| crystal | case | functional | remark | log10 of the uptake rate on O-covered Ru over that on SiO2 (150 °C) |
|---|---|---|---|---|
| Ru(0001), with a quarter layer of O in hcp hollows (2×2) versus amorphous SiO2 with 4.1 OH per nm² | initial uptake of tricarbonyl(trimethylenemethane)ruthenium with no inhibitor, at 10 Pa precursor | transition-state theory on rev-vdW-DF2//r²SCAN+rVV10 (no better than guessing on published processes) | this method missed its lab check on sticking probabilities; first steps on ideal surfaces, not a film's selectivity; one patch of a glass that a learned potential made; the reference surface relaxed to a lower form; the slab has a lower form; this approach missed its lab check on selectivity; uptake on O-covered Ru may be too high | 8.7 |